Calculated properties

[PBEsol on r²SCAN+rVV10 geometries] a free-standing (-101) film of 8 cation layers cut from monoclinic (P21/c) ZrO2, with 2 H2O taken up on each face per 35 Å² cell (remark: the same calculation in r2SCAN+rVV10 missed its lab check): surface energy γ (mean of both faces, relative to the crystal and free H2O at 0 K) = 0.07 J/m², [E(slab + n H2O) − E(bare slab) − n E(H2O)]/n = -1.404 eV
[r²SCAN on r²SCAN+rVV10 geometries] T-phase (P42/nmc) HfO2 (110) film with 6 layers of metal ions and vacuum on both sides, indexed with a = 3.6 Å, b = 3.6 Å, c = 5.2 Å, coverage of 3 H2O per 26 Å² on each surface (remark: the same calculation in r2SCAN+rVV10 missed its lab check): surface energy γ (mean of both faces, relative to the crystal and free H2O at 0 K) = -0.61 J/m²